First-principles data

* O$_{2}$* → 2 O* on Ru(10-15) with 1.2 nm⁻² of preadsorbed 2,4-dimethylpentadienyl, 1.69 nm² cell, dmpd: 2,4-dimethylpentadienyl: RPBE//rev-vdW-DF2 (remark: an adsorbed state may be short-lived; it may split as it lands) activation energy from the adsorbed reactant 0.02 eV
* CH$_{2}$NH* → CHNH* + H*, Al/Cu-terminated θ-CuAl$_{2}$(101): optB88-vdW//rev-vdW-DF2 (remark: the same calculation in rev-vdW-DF2 missed its lab check) activation energy from the adsorbed reactant 1.22 eV, transition-state energy referenced to the vapour-phase reactant -0.49 eV